Crystal; Symmetry; Case; Functional; Result
rhombohedral Hf₂V₃Ni; R-3m; -; r2SCAN meta-GGA; "TCR at 300 K 0.37 % per K; specific electrical resistance at 77 K 9.3 uOhm cm; electrical resistivity ρ at 300 K of a 8 nm wire oriented along the most favourable of the three axes 67 uOhm cm; current-weighted average electron MFP ⟨ℓ⟩ at 300 K 2.3 nm; Drude relaxation time at 300 K 7.2 fs; electronic thermal conductivity from the Wiedemann–Franz law at 300 K 12 W/m·K"
L12 Pt3Ag; Pm-3m; -; r2SCAN meta-GGA; "rms vibrational amplitude of platinum along a single axis at T = 0 K 0.031 Å; rms vibrational amplitude of silver along a single axis at T = 0 K 0.034 Å"
triclinic SnSb₂Se₅; P1; -; r2SCAN meta-GGA; "Kurtz–Perry effective second-harmonic generation coefficient dKP 26.2 pm/V; maximum second-order NLO coefficient d for co-polarized fundamental and SH waves 45.8 pm/V; Miller δ 0.125 pm/V"
triclinic Sc(NH₃)Cl₃; P-1; positive charge carriers (holes); HSE06 + spin-orbit coupling; "S (900 K, doping 1e+18 cm⁻³) 781 uV/K; S (900 K, doping 1e+19 cm⁻³) 582 uV/K; S (900 K, doping 1e+20 cm⁻³) 385 uV/K; S (900 K, doping 1e+21 cm⁻³) 195 uV/K"